Calculated properties

C10H17 (P-1) by r²SCAN+rVV10 -> magnetic moment 0.00 μ_B/atom
Co3TiO8 (P2_1/c) by r²SCANh (remark: the magnetic order is undecided) -> magnetic moment 0.25 μ_B/atom